DFT results

Formula & Space group & System & Theory & Remark & Result \\
\hline
hydroxylated α-Al2O3(0001), with 15.3 bridging OH per nm² & - & band of the bend of OH bonded to two Al (the higher in wavenumber of 2 such; 2 modes per cell) at the reacting site before the step O-SiMe3* + TiCl4 → O-TiCl3* + SiMe3Cl (earlier: SiMe3(NMe2) binds at O-H and loses NMe2 as HNMe2), 1.4 nm² cell & DFT-PBEsol & such values missed their lab check in r2SCAN+rVV10 & intensity-weighted average harmonic wavenumber 950 cm-1 \\
α-cristobalite SiO$_{2}$(101) surface with 4.9 single silanol groups per nm² & - & band of the O-H stretch of weakly hydrogen-bonded OH bonded to Si and Zn (one mode per cell) at the reacting site after the step Zn-O-H* + Hf(NMe2)4 → Zn-O-Hf(NMe2)3* + HNMe2 (earlier: ZnMe2 binds at O-H and loses Me as CH4, then H2O replaces the grafted group's Me with OH, releasing CH4), 1.6 nm² cell & rev-vdW-DF2 & such values missed their lab check in r2SCAN+rVV10; the product may have lower forms & harmonic vibrational wavenumber ν̃ 3460 cm-1 \\
hydroxylated monoclinic HfO2(-111), with 2.3 terminal OH and 2.3 bridging OH per nm² & - & band of the symmetric Hf-O stretch of OH bonded to two Hf (mixed with the symmetric Hf-O stretch of O bonded to two Hf; 3 modes per cell) at the reacting site before the step (O)2HfCl2* + H2O → (O)2HfCl(OH)* + HCl (earlier: HfCl4 binds at O-H and loses Cl as HCl, then the grafted group loses Cl as HCl to another O-H), 1.3 nm² cell & DFT-PBEsol & such values missed their lab check in r2SCAN+rVV10; less sure, as it couples to atoms that were held & intensity-weighted average harmonic wavenumber 477 cm-1 \\
pristine Mo(110) slab & - & band of the antisymmetric C-H stretch of CH3 bonded to C (the 3rd highest in wavenumber of 3 such; one mode per cell) at the reacting site after the step ZnEt2 → ZnEt* + Et*, 1.1 nm² cell & DFT-PBEsol & such values missed their lab check in r2SCAN+rVV10; the product may have lower forms & harmonic vibrational wavenumber ν̃ 2969 cm-1 \\
β-Si$_{3}$N$_{4}$(0001) with 6.0 NH$_{2}$/nm² and 6.0 NH/nm² & - & band of the symmetric N-H stretch of NH2 bonded to Hf and N (one mode per cell) at the reacting site after the step N-HfCl3* + N2H4 → N-HfCl2(NHNH2)* + HCl (earlier: HfCl4 binds at N-H and loses Cl as HCl), 1.5 nm² cell & DFT-PBEsol & such values missed their lab check in r2SCAN+rVV10; the product may have lower forms & harmonic vibrational wavenumber ν̃ 3297 cm-1 \\
ZnTe & - & $\mathrm{V_{Te}}$-$\mathrm{Al_{Zn}}$ associate, charge +1, Cs symmetry, local vibrational mode: the 2nd highest of 4 & RPBE at r²SCAN's lattice & the structure may be metastable in r2SCAN & vibrational wavenumber in the harmonic approximation using a cell with 64 sites and a single k point 261 cm-1 \\
HfZrO$_{4}$ & Pc & $\mathrm{W_{Hf}}$-$\mathrm{C_{O}}$ associate, polar orthorhombic phase, Hf and Zr in alternate (001) planes, charge 0, at a 3-fold site of O, C1 symmetry, local vibrational mode: the only one, mainly a stretch of W-C & RPBE at r²SCAN's lattice & its lab check passed, but had no case like this & ω$_{harm}$ 1058 cm-1 \\
Ir(111), with a quarter layer of O in fcc hollows (2×2) & - & band of the wag of CH2 bonded to C and Ir (one mode per cell) at the reacting site after the step Pt(MeCp)Me3 → C9H15Pt* + H* (Pt(MeCp)Me3 dissociates at a C-H bond of the ring's methyl), 1.0 nm² cell & DFT-PBEsol & such values missed their lab check in r2SCAN+rVV10; the product may have lower forms & harmonic vibrational wavenumber ν̃ 1074 cm-1 \\
a-InGaZnO$_{4}$ terminated by OH at an areal density of 6.9 nm⁻² & - & band of the O-H stretch of OH bonded to Ga (one mode per cell) at the reacting site before the step O-SnMe3* + H2O → O-SnMe2(OH)* + CH4 (earlier: SnMe4 binds at O-H and loses Me as CH4), 1.2 nm² cell & rev-vdW-DF2 & such values missed their lab check in r2SCAN+rVV10; one small patch, and a learned potential made the glass & harmonic vibrational wavenumber ν̃ 3677 cm-1 \\
H-terminated Si(110) (apart from the reaction site) & - & band of the antisymmetric deformation of SnH3 bonded to Si (2 modes per cell) at the reacting site after the step SnH4(g) → SnH3* + H* (at two bonded surface atoms (bare Si and bare Si)), 1.3 nm² cell & r²SCAN+rVV10 & the product may have lower forms & intensity-weighted average harmonic wavenumber 719 cm-1; harmonic frequency of the deuterated isotopologue (D replacing H) 510 cm-1 \\
GaN & - & $\mathrm{N_{i}}$-$\mathrm{B_{Ga}}$ associate, charge 0, Cs symmetry, local vibrational mode: the highest of 10, an asymmetric N-N-B stretch & PBEsol at r²SCAN's lattice & - & ω$_{harm}$ 1292 cm-1 \\
rutile SnO$_{2}$ & P4$_{2}$/mnm & $\mathrm{N_{O}}$-$\mathrm{F_{O}}$ associate, charge 0, C2v symmetry, local vibrational mode: the 2nd highest of 3 & DFT-r2SCAN & its lab check passed, but had no case like this; may lie within the host's longitudinal optical band & ω$_{harm}$ 791 cm-1 \\